Computed values

At the r2SCAN+U level, V3BO6 (Pnma, no. 62) shows a maximum on-site magnetic moment of 1.51 Bohr magnetons, a net magnetization of 0.72 T and a ferromagnetic stabilization energy relative to the lowest competing magnetic order of 3 meV per magnetic atom. According to r²SCAN, intermetallic SrYPd2Bi3 (Pm, no. 6) has a ρ of 8.85 g/cm^3, a formation energy with respect to competing phases of 20 meV per atom, an atomisation energy per atom of 3.81 eV atom⁻¹ and a DOS at E_F of 0.29 per eV per atom. According to r²SCAN, manganese boride (Mn4B) (Pm-3m, no. 221) has a maximum on-site magnetic moment of 4.42 Bohr magnetons, a net magnetization of 0.85 T, a magnitude of the spin polarisation of the Fermi-level density of states of 44 % and a ferromagnetic stabilization energy relative to the lowest competing magnetic order of -236 meV per magnetic atom. At the DD-r2SCANH with spin-orbit coupling level, LiAlGeSe4 (I-4, no. 82) shows a theoretical band gap of 3.3 eV. According to r²SCAN, ruthenium oxide (Ru3O4) (P2/m, no. 10) has a volume of 11 Å³/atom. At the r²SCAN level, the (112) intermetallic Nb2VMn6 surface (P1, no. 1) shows a surface energy of 2.2 J/m². At the r²SCAN level, terbium zinc germanide (Tb2Zn3Ge5) (Pm, no. 6) (remark: 4f moments left out) shows a magnetization M of 0.0 Bohr magnetons per atom. At the r2SCAN+rVV10 level, zinc indium oxide (Zn2InO4) (P-1, no. 2) shows a volume of 13 Å³/atom. At the r²SCAN level, intermetallic BaPd2Al2 (I4/mmm, no. 139) shows a G of 20 GPa and a Young's modulus of elasticity of 54 GPa. According to r²SCAN, the (12-1) surface of BiPO4 (C2/c) has a surface energy of 0.7 J/m². At the HSE06 level, Fe2VO4F (I41/amd) shows an average altermagnetic splitting ⟨ΔE⟩ from HSE06 of 0.139 eV. At the r²SCAN level, scandium gallium nitride (ScGa2N3) (P3m1, no. 156) shows a formation energy of -1.1 eV atom⁻¹. At the r²SCAN level, the (01-12) intermetallic MnRu2Al3 surface (P-3m1, no. 164) shows a work function Φ of 4.8 eV. According to r²SCAN, intermetallic La3Ag3Al2 (P2_1/m, no. 11) has a formation energy of -0.4 eV atom⁻¹. At the r²SCAN level, the (100) intermetallic FeZn surface (P4/mmm, no. 123) shows a work function Φ of 4.2 eV. At the r²SCAN level, antiperovskite Mn3RhN (Pm-3m, no. 221) shows a maximum on-site magnetic moment of 3.17 Bohr magnetons, a net magnetization of 0.00 T, a magnitude of the spin polarisation of the Fermi-level density of states of 0.00 % and a ferromagnetic stabilization energy relative to the lowest competing magnetic order of -193 meV per magnetic atom. At the r2SCAN+rVV10 level, intermetallic Ni3CuCd4Zn4 (Amm2, no. 38) shows a bulk modulus K of 120 GPa. At the r2SCAN+U+rVV10 level, lanthanum iron oxide (LaFe3O6) (Pna2_1, no. 33) shows a volume of 12 Å³/atom. At the r2SCAN+D4 level, Sb2SeBr (R-3m, no. 166) shows a volume of 32 Å³/atom. At the GGA-PBEsol level, Nb2Mn4Si5 (Ibam) shows a G of 115 GPa and a Young's modulus of elasticity of 289 GPa. According to r²SCAN, strontium lanthanum zinc oxide (SrLa2ZnO5) (Ccce, no. 68) has a magnetization M of 0.0 Bohr magnetons per atom. At the r²SCAN level, copper manganese selenide (Cu2Mn3Se4) (Pna2_1, no. 33) shows a G of 20 GPa and a Young's modulus of elasticity of 53 GPa. According to r²SCAN, copper hafnium oxide (Cu2Hf2O5) (P-1, no. 2) has a ρ of 8.80 g/cm^3, a formation energy with respect to competing phases of 95 meV per atom and an atomisation energy per atom of 6.47 eV atom⁻¹. According to PBEsol with the coupling to phonons, ruthenium boride (Ru7B3) (P6_3mc, no. 186) has a γ of 49.86 mJ/(mol K²).